## tetragonal Fe$_5$Si$_2$B in I4/mcm
DFT-r2SCAN results
enthalpy of formation: -0.22 eV/atom

## tetragonal NaInTe$_2$ in I4/mcm
DFT-r2SCAN results
D$_{calc}$: 5.13 g/cm³
decomposition energy (negative if stable): 7 meV atom⁻¹
atomization energy per atom: 2.75 eV/atom

## monoclinic DyYO$_3$ in C2
DFT-r2SCAN results
D$_{calc}$: 6.67 g/cm³
decomposition energy (negative if stable): 0 meV atom⁻¹

## wurtz-stannite Ag$_2$CdGeS$_4$(120) slab
r2SCAN+rVV10 results
remark: perhaps lowered by a distortion
γ$_{surf}$: 0.37 J m-2

## hexagonal YIr$_3$B$_2$ in P6/mmm
DFT-r2SCAN results
bulk modulus B: 264 GPa

## cubic Fe$_6$Ga$_2$B(311) slab in Fm-3m
DFT-r2SCAN results
γ$_{surf}$: 1.80 J m-2

## MgHg2BeO4 in I-42m
DFT-r2SCAN results
D$_{calc}$: 8.19 g/cm³
decomposition energy (negative if stable): 202 meV atom⁻¹
atomization energy per atom: 3.70 eV/atom

## orthorhombic CuNi$_3$O$_6$ in Cmmm
DFT-r2SCAN results
magnetic moment: 0.10 Bohr magnetons per atom

## orthorhombic V$_6$Cr$_5$Al in Immm
DFT-r2SCAN results
enthalpy of formation: -0.03 eV/atom

## zircon-type LuVO4 in I41/amd, temperature: 300, mass of: O, mass: 4.0
Boltzmann equation in r2SCAN, with O's mass set to 4 results
coherence fraction κ$_C$/(κ$_P$ + κ$_C$) at 300 K from r2SCAN BTE calculations with one element's mass modified: 2.77 %
relative weight of four-phonon processes in the scattering of heat-conducting phonons at 300 K after changing the mass of one atomic species (r2SCAN Boltzmann transport): 5.9 %
mean free path above which phonons carry half of the heat at 300 K (Boltzmann transport equation, r²SCAN, altered mass for one element): 69.9 nm
lattice thermal conductivity along the a axis at 300 K from the Boltzmann transport equation in r2SCAN with the atomic mass of one element changed: 12.01 W m-1 K-1
b-direction κ$_{ph}$ at 300 K from the Peierls–Boltzmann equation at the r²SCAN level, with one element assigned a different atomic mass: 12.01 W m-1 K-1
c-axis lattice thermal conductivity at 300 K from the Boltzmann transport equation in r2SCAN with the atomic mass of one element altered: 15.40 W m-1 K-1

## tetragonal AgZn$_2$InPo$_4$ in I-42m
DFT-HSE06 results
calculated E$_g$^dir: 0.08 eV

## α-zirconium(0001) slab in P6$_3$/mmc
DFT-r2SCAN results
γ$_{surf}$: 1.76 J m-2
expt.: Zr (α (hcp), P63/mmc): mean surface energy 1.9 J/m²

## monoclinic CdRuO$_4$ in P2/c, temperature: 300
DFT-HSE06 results
remark: without scattering by spins
lattice thermal conductivity along the most conductive direction at 300 K from the Boltzmann transport equation with HSE06: 4.31 W m-1 K-1
directionally averaged lattice thermal conductivity κ$_L$ of the isotopically pure crystal at 300 K from the HSE06 phonon BTE: 2.88 W m-1 K-1
aa component of the lattice thermal conductivity tensor at 300 K (phonon Boltzmann equation, DFT-HSE06): 2.62 W m-1 K-1
κ$_{lat}$ along the b axis at 300 K from the phonon Boltzmann equation in HSE06: 4.31 W m-1 K-1
lattice thermal cond. κ$_{latt}$ ∥ c (T = 300 K, HSE06, Boltzmann eq.): 1.68 W m-1 K-1

## monoclinic HfSnO$_4$ in P2/c, temperature: 600, bands: hse06, carriers: electrons, doping: 19
AMSET without the carriers' screening of phonons (r2SCAN's bands fitted to HSE06's, with spin-orbit coupling) results
AMSET-predicted Seebeck coefficient α at 600 K for 10¹⁹ cm⁻³ electron doping: -255 uV/K
n-type PF_max at 600 K calculated with AMSET: 1.9 μW/(cm K²)
(S²σ)_max along the best-performing axis (n-type, T = 600 K, AMSET): 2.8 μW/(cm K²)
AMSET peak σS² along the most favourable axis divided by σS² along the least favourable axis at equal n-type doping and 600 K: 8.3
zT_max (n-type, 600 K, assumed κ$_{lat}$): 0.10

## tetragonal Sr$_2$Cu$_6$P$_5$ in I4/mmm, compare: mixture
BEEF-vdW against the same mixture relaxed again results
ΔE vs. competing-phase mixture (BEEF-vdW): 4 meV atom⁻¹

## trigonal BiSiTe$_3$ in P-31m
r2SCAN+rVV10 results
cell volume per atom: 33.7 Å³/atom

## In5S7 in C2/m
DFT-r2SCAN results
magnetic moment: 0.00 Bohr magnetons per atom

## tetragonal Sr$_2$CoAl$_8$ in P4/mmm
DFT-r2SCAN results
cell volume per atom: 19.7 Å³/atom

## Er2NiS in R-3m, spin-orbit: if heavy
linear response in r2SCAN results
electron-phonon coupling constant: 0.83

## cubic Y$_3$TeSe$_3$ in I4$_1$32
DFT-r2SCAN results
reflectance difference between polarizations at 633 nm: 0 points
⟨ε$_2$^inter⟩ (λ = 800–2500 nm): 2.1
mean absorption cross section per unit volume of a small sphere in water at wavelengths from 700 to 1350 nm: 13.5 μm² per μm³
mean absorption cross section per unit volume of a small sphere in water at wavelengths from 400 to 700 nm: 2.4 μm² per μm³

## tetragonal Cs$_2$HgSe$_2$ in I4/mmm
DFT-HSE06 results
enthalpy of formation: -1.01 eV/atom

## monoclinic KCuTiSe$_3$ in P2$_1$/m
DFT-r2SCAN results
G-modulus: 20 GPa
elastic modulus (E): 52 GPa

## AuGeAs in C2, temperature: 300, grain: 20, mass of: Au, mass: 74.0
Boltzmann equation in r2SCAN+rVV10, with Au's mass set to 74 results
mean LTC at 300 K and 20 nm grain size from BTE calculations with the r2SCAN meta-GGA after changing one element's atomic mass: 5.20 W m-1 K-1

## triclinic Hf$_3$SnO$_8$ in P1
r2SCAN+rVV10 results
calculated band gap E$_g$: 4.27 eV